Calculated properties

[PBEsol] HfZr₂WC₄ [Cm], -0.5% uniaxial strain parallel to [001]: calculated band gap Eg = 0.00 eV
[PBEsol] ordered Sc₀.₄In₀.₂Ga₀.₄N [R3̄m], with the lattice vectors of Sc₂InAl₂N₅: calculated band gap Eg = 1.56 eV
[PBE] KTlBr₂ [P3̄m1]: calculated band gap Eg = 3.24 eV
[GW (G0W0 from PBE)] orthorhombic SiS₂: calculated band gap Eg = 4.55 eV
[PBEsol] InSi2NbO8 [I-4m2]: calculated band gap Eg = 2.97 eV
[PBE] Cu₂AuIn [F4̄3m], at 8 GPa: calculated band gap Eg = 0.00 eV
[MS2] Sn3SiC4 [P-43m], +1% biaxial strain in the (001) plane, other dimensions held: calculated band gap Eg = 1.66 eV
[LDA] Ca₂TiSiO₆ [Fm3̄m]: calculated band gap Eg = 2.40 eV